- wurtzite AlN in P63mc, Li on Al's site next to Zn on Al's site, charge -1, spin 1, about Cs symmetry, nucleus: Al with 4 N at 1.87 to 1.91 Å, 1.91 Å from the atom with the most spin: PBEsol on HSE06 geometries e²qQ/h of ²⁷Al 4.30 MHz, spin density integrated over the atom's Voronoi cell 0.002 electrons
- alpha-aluminum oxide, aluminum-site tantalum, charge -3, spin 1/2, about C1 symmetry, nucleus: Al with 6 O at 1.72 to 2.02 Å, 3.5 Å from the atom with the most spin: PBEsol on HSE06 geometries (remark: this charge is never the stable one) e²qQ/h of ²⁷Al -10.0 MHz, spin density integrated over the atom's Voronoi cell 0.002 electrons